Computed values

A (001)-oriented slab of BaNiGe (about 8 Å thick (on the ordered crystal's own axes)) was studied in HSE, where its work function equals 4.01 eV.
A neutral Cd vacancy in Pb2CdTe3 in Immm (30-atom cell, from the pure elements) was studied in r²SCAN, where its formation energy equals 1.70 eV.
V3PdCu in I4mm, no. 107 was studied in GGA-PBEsol, where its elastic constant C33 equals 268.2 GPa, its elastic constant C44 equals 67.02 GPa, its Poisson's ratio (Hill average) equals 0.365, its longitudinal speed of sound in a polycrystal equals 5.808 km/s, its transverse speed of sound in a polycrystal equals 2.679 km/s and its elastic Debye temperature equals 382.7 K.
Within r²SCAN, the (0001) surface of IrRh3Cu3 in P63/m, no. 176 (8.6 Å film) is found to have a density of states within about 0.2 eV of the Fermi level of 1.116 states/eV per atom.